Compound & Theory & Minimum Si-Si bond length between adsorbate and surface [Å] & Shortest Si-Mo distance (adsorbate Si, surface Mo) [Å] & Shortest H-Mo distance (adsorbate H, surface Mo) [Å] & Shortest C-Mo distance (adsorbate C, surface Mo) [Å] & Shortest C-Si distance (adsorbate C, surface Si) [Å] & Largest Si-H bond length inside the adsorbate [Å] \\
\hline
cyclo[CH(SiH2)CHCHCHCH] adsorbed on Mo/Si-terminated tetragonal MoSi2(110) & rev-vdW-DF2 & 2.40 & 2.55 & 1.88 & 2.35 & 1.96 & 1.66 \\